Computed values

an Mo atom dissolved interstitially in amorphous Hf$_{2}$Si$_{2}$O$_{5}$N$_{2}$ (total cell charge +4, mean over cells of the lowest-energy site) was studied in r²SCAN (remark: this method missed its lab check; a learned potential made the glass), where its distance from Mo to its nearest atom equals 1.90 Å.

an Mo atom dissolved interstitially in amorphous Y$_{2}$Si$_{2}$O$_{7}$ (total cell charge +3, mean over cells of the lowest-energy site) was studied in r²SCAN (remark: this method missed its lab check; a learned potential made the glass), where its distance from Mo to its nearest atom equals 2.06 Å.

Within r²SCAN, an Mo atom dissolved interstitially in amorphous Ge$_{2}$As$_{3}$Se$_{5}$ (total cell charge +3, mean over cells of the lowest-energy site) (remark: this method missed its lab check; a learned potential made the glass; the guest binds to a flaw of the glass in some cells) is found to have a distance from Mo to its nearest atom of 2.47 Å.